| compound | case | method | remark | result |
|---|---|---|---|---|
| a-SiO$_{2}$ with a surface OH coverage of 4.1 per nm² | reaction [C2F3O2]* + Hf(NMe2)4 → NMe2* + [C2F3O2]Hf(NMe2)3 (Hf(NMe2)4 = tetrakis(dimethylamido)hafnium) at a full inhibitor layer of CF3COOH (bound by CF3COOH + OH* → C2O2F3* + H2O; 3.4 per nm²), less one molecule per cell,, 1.45 nm² cell | HSE06-D3(BJ)//r2SCAN+rVV10 | not checked against measurements; a higher saddle may lie on the way; an unconfirmed saddle; one patch of a glass that a learned potential made; the slab has a lower form | apparent activation energy relative to the separated reactants -0.30 eV; activation barrier from the adsorbed state 0.38 eV |
| bare Cu(111) | reaction Hf(NMe2)4 → C8H23HfN4* + H* (by C-H scission; Hf(NMe2)4 = tetrakis(dimethylamido)hafnium) at a full inhibitor layer of trichloro(propyl)silane (bound by Si(nPr)Cl3 → SiC3H7Cl2* + Cl*; 2.0 per nm²), 1.48 nm² cell | optB88-vdW//r2SCAN+rVV10 | not checked against measurements; an unconfirmed saddle; the inhibitors move aside, over an unknown barrier | apparent activation energy relative to the separated reactants -0.68 eV; activation barrier from the adsorbed state 0.25 eV |
| pristine W(110) | reaction Mo(CO)6 → Mo(CO)5* + CO* at a full inhibitor layer of aniline (bound by aniline → C6H6N* + ½ H2; 2.0 per nm²), less one molecule per cell,, 1.48 nm² cell | r2SCAN+rVV10 | not checked against measurements; from a constrained structure, not a true saddle; other bonds change too | apparent activation energy relative to the separated reactants -5.96 eV; transition-state destabilization by the inhibitor (positive if raised), inhibited minus uninhibited surface at their respective best sites -0.36 eV |
| a-HfO$_{2}$ with a surface OH coverage of 6.7 per nm² | reaction O-[C3H9Si]* + Hf(NMe2)4 → O-Hf(NMe2)3* + [C3H9Si]NMe2 (Hf(NMe2)4 = tetrakis(dimethylamido)hafnium) at a full inhibitor layer of methoxytrimethylsilane (bound by SiMe3(OMe) + H* → SiC3H9* + CH4O; 2.5 per nm²), less one molecule per cell,, 1.19 nm² cell | r2SCAN+rVV10 | not checked against measurements; one patch of a glass that a learned potential made | apparent activation energy relative to the separated reactants 0.28 eV; activation barrier from the adsorbed state 1.29 eV; reaction energy before product desorption, relative to the separated reactants -0.84 eV; ΔE, separated reactants → separated products -0.65 eV |
| a-Si$_{3}$N$_{4}$ slab terminated by NH$_{2}$ (4.3 nm⁻²) and NH (4.3 nm⁻²) | reaction [C2F3O2]* + HfCp(NMe2)3 → NMe2* + [C2F3O2]Hf(C5H5)(NMe2)2 (HfCp(NMe2)3 = (cyclopentadienyl)tris(dimethylamido)hafnium) at a full inhibitor layer of CF3COOH (bound by CF3COOH + NH2* → C2O2F3* + NH3; 3.4 per nm²), less one molecule per cell,, 1.16 nm² cell | ωB97M-V//r2SCAN+rVV10 | not checked against measurements; a higher saddle may lie on the way; an unconfirmed saddle; its edge-sharing tetrahedra may be unusually reactive; one patch of a glass that a learned potential made; the slab has a lower form | apparent activation energy relative to the separated reactants 2.08 eV; activation barrier from the adsorbed state 3.19 eV |
| pristine Mo(110) | reaction Ru(C6H6)(chd) → C12H13Ru* + H* (by C-H scission; Ru(C6H6)(chd) = (benzene)(1,3-cyclohexadiene)ruthenium), 1.12 nm² cell | RPBE//r2SCAN+rVV10 | r2SCAN+rVV10 missed its lab check on barriers | apparent activation energy relative to the separated reactants -0.39 eV |
| pristine Ru(0001) | reaction [C4H10O3P]H* + Hf(NEtMe)4 → [C4H10O3P]Hf(NEtMe)3* + HNEtMe (Hf(NEtMe)4 = tetrakis(ethylmethylamido)hafnium) at a full inhibitor layer of butylphosphonic acid (bound by BuPO3H2 → PC4H10O3* + ½ H2; 5.7 per nm²), 1.57 nm² cell | optB88-vdW//r2SCAN+rVV10 | not checked against measurements; a lower path may exist; from a constrained structure, not a true saddle; the reference layer relaxed to a lower form | apparent activation energy relative to the separated reactants 6.31 eV; activation barrier from the adsorbed state 7.24 eV |
| pristine amorphous Al$_{2}$O$_{3}$ | reaction HfCl4 → HfCl3* + Cl* at a full inhibitor layer of (dimethylamino)trimethylsilane (bound by SiMe3(NMe2) → SiC4H12N* + CH3*; 0.9 per nm²), 1.11 nm² cell | optB88-vdW//r2SCAN+rVV10 | not checked against measurements; an unconfirmed saddle; one patch of a glass that a learned potential made | apparent activation energy relative to the separated reactants -1.69 eV; activation barrier from the adsorbed state 0.67 eV; transition-state destabilization by the inhibitor (positive if raised), inhibited minus uninhibited surface at their respective best sites 0.73 eV |
| BPSG with an atomic ratio B:P:Si = 3:2:14 (modeled as Si$_{28}$B$_{6}$P$_{4}$O$_{75}$) | reaction Si-O + H2O → Si-OH + H-O of one molecule with one Si-O bond, at one 1.62 Å bond picked as typical, with the attacked Si bonded to 4 O, and the leaving O to 2 Si at an angle of 143° to the bond | r2SCAN on r2SCAN+rVV10 geometries | barely checked against measurements; the glass is a bond-switching model; probably about 0.2 eV too low, to judge by coupled cluster on molecules | barrier height ΔE‡ relative to the infinitely separated molecule and glass 1.50 eV; energy barrier relative to the most stable pre-reaction complex at the bond 1.63 eV |